Computed values

orthorhombic Ta3VPt12 (Fmm2) by PET-OMAD-S (machine-learned potential) -> bulk modulus B 270 GPa
monoclinic BaCuSn (C2/m), (010) face, film thickness 4.4 Å by r²SCAN -> WF 2.4 eV
rhombohedral Zr2V3Al (R-3m), tin atom occupying an aluminum lattice site (Sn_Al), 1 out of 4 by r2SCAN+SOC -> density of states within about 0.4 eV of the Fermi energy 1.459 states/eV per atom
Ti3TaAl2N2 (P3m1), C substituting for N (next to 3 Ta and 3 Ti), 1 in 8 by r²SCAN (remark: doubtful) -> ΔE_sub 1.1 eV
orthorhombic CdZnSeTe (I2_12_12_1) by mBEEF -> calculated largest spacing between adjacent energy levels near the Fermi level 1.349 eV, calculated gap between the highest occupied and lowest unoccupied levels 1.349 eV
hexagonal Nb4InC2Bi (P-6m2), (11-20) face, film thickness 6.5 Å by PBEsol -> WF 3.9 eV
triclinic Co4PdPt5Ni2 (P1) by HSE06 -> calculated energy gap 0.0 eV
isokite (CaMgPO4F), neutral magnesium monovacancy (V_Mg), periodic cell with 48 atoms by HLE16 -> total spin magnetic moment of the cell 2 μ_B, largest single-site spin moment (m_max) 0.366 μ_B
rhombohedral Ti4MnSe8 (R-3m) by PBEsol (remark: doubtful) -> density of states within about 0.4 eV of the Fermi energy 0.521 states/eV per atom, electron spin polarization in an energy window around E_F 1.97 %
monoclinic Ba2OHI (C2/m) by MACE-MPA-0 (machine-learned potential) -> bulk modulus B 27 GPa
monoclinic Ta2PtPd4 (C2/m), (100) face, film thickness 8.9 Å by TM -> calculated energy gap 0.0 eV
Heusler MnCo2Ge, tin atom occupying a cobalt lattice site (Sn_Co), 1 out of 16 by PBEsol+DMFT -> largest paramagnetic-state d-shell local moment at long times 3.460 μ_B, largest instantaneous d-electron local moment 3.628 μ_B
tetragonal TaW2Mo4 (I4mm), neutral tungsten on the tantalum site (W_Ta), 35-atom cell, μ_i = μ_i(pure element) by HSE06 (remark: doubtful: it includes the strain energy of another functional's geometry) -> E_f 0.6 eV
LaBrI2 (Cmcm), sheet, 1 layer by HSE12s -> CBM depth below vacuum 3.4 eV
molybdenum(VI) dichloride dioxide, hydrogen atom occupying an oxygen lattice site (H_O) (site 2 of 2) in a sheet, 1 out of 8 by r²SCAN (remark: doubtful) -> calculated largest spacing between adjacent energy levels near the Fermi level 1.473 eV
rhombohedral Mg3Pb4S3Se4 (R3m), tin atom occupying a lead lattice site (Sn_Pb) (site 2 of 4), Sn doping level: 25% by OFR2 -> calculated largest spacing between adjacent energy levels near the Fermi level 0.359 eV, calculated gap between the highest occupied and lowest unoccupied levels 0.359 eV
hexagonal BaPdO3 (P6_3mc) by r²SCAN -> average volume per atom 15 Å3/atom
orthorhombic Nb2B3 (Cmcm), zirconium atom occupying a niobium lattice site (Zr_Nb) (7-fold site), Zr doping level: 12.5% by PBEsol -> density of states within about 0.4 eV of the Fermi energy 0.278 states/eV per atom
tetragonal Mn4Pt4Ni5 (I4/m) by PET-OMat-S (machine-learned potential) (remark: not the ground state) -> bulk modulus B 157 GPa
tetragonal Fe2TlS2 (I4/mmm), nickel atom occupying an iron lattice site (Ni_Fe), 1 out of 10 by PBEsol -> ΔE_sub 0.6 eV
monoclinic Mg3GaAlN4 (Cc), cobalt atom occupying an aluminum lattice site (Co_Al), 1 out of 4 by HLE17 -> total spin magnetic moment of the cell 4.004 μ_B, largest single-site spin moment (m_max) 2.538 μ_B
NiV2Se4 (C2/m), (010) surface, 8.3 Å film by SevenNet-l3i5 (machine-learned potential) -> surface energy per unit area 0.5 J m-2
HoB12 (Fm-3m), (001) surface, 7.4 Å film by PBEsol -> surface energy per unit area 3.8 J m-2
cubic Ba2UMnO6 (Fm-3m), neutral uranium on the manganese site (U_Mn), periodic cell with 40 atoms by HSE06 (remark: doubtful) -> calculated largest spacing between adjacent energy levels near the Fermi level 1.071 eV